DFT results

Sc3RhAu2 (P-3m1)
functional: BLYP
remark: doubtful: it includes the strain energy of another functional's geometry
energy of mixing from ScRh and ScAu in the Pm-3m structure: 27.1 meV/atom